Computed values

Crystal & System & Theory & Remark & Harmonic wavenumber of the guest with the glass held still (highest mode) [cm-1] & Harmonic wavenumber of the guest with the glass held still (2nd highest mode) [cm-1] \\
\hline
amorphous Si$_{44}$N$_{62}$H$_{26}$ (a model of SiN:H at 20 at.% H concentration) & one Ar atom, one cell's permeation bottleneck, transition state, inside a 8 Si/8 N ring, center 1.36 Å from the nearest original glass atom position, tightest contact 2.22 Å from Ar to H & r²SCAN+rVV10 & the glass is a bond-switching model & 330 & 210 \\